Calculated properties

We ran PBEsol on UBC (Cmcm) and found that its DOS near EF (about ±0.2 eV) is 1.126 states/eV per atom.

We ran HSE06 on the (101) facet of CuAu2Sc3 (P4/mmm) (6.3 Å film) and found that its DOS near EF (about ±0.2 eV) is 0.468 states/eV per atom.

When the (001) surface of AgAl (P21/m) (13.3 Å film) is calculated with PBEsol (remark: doubtful), the DOS near EF (about ±0.2 eV) is 0.259 states/eV per atom.

When the (110) surface of rock-salt TmAs (Fm-3m) (6.1 Å film) is calculated with r2SCAN (remark: doubtful), the DOS near EF (about ±0.2 eV) is 1.460 states/eV per atom.

We ran r2SCAN on a slab model of the (101) surface of Ga4Ta2Sc (about 13 Å thick (on the ordered crystal's own axes), with Zn for the outermost Ga) and found that its DOS near EF (about ±0.2 eV) is 0.768 states/eV per atom.

We ran PBEsol on the (100) surface of Zr2TiGe2 (P4/mbm) (10.4 Å film) and found that its DOS near EF (about ±0.2 eV) is 1.144 states/eV per atom.

We ran LDA on the (010) facet of MoTi (Pmmn) (8.9 Å film) and found that its DOS near EF (about ±0.2 eV) is 1.191 states/eV per atom.

When UIr3 (Pm-3m) is calculated with MVS, the DOS near EF (about ±0.2 eV) is 1.393 states/eV per atom and the mean carrier speed at the Fermi energy is 2.463 10⁵ m/s.